Calculated properties

GGA-PBEsol predicts that tetragonal Co2NiPd [P4/nmm, no. 129] (constrained to the Co2PtPd lattice) (remark: doubtful) has a magnetocrystalline anisotropy per atom (positive favours an easy axis over an easy plane) of -0.050 meV per atom and an E_MCA/V (easy axis positive) of -0.624 MJ/m³.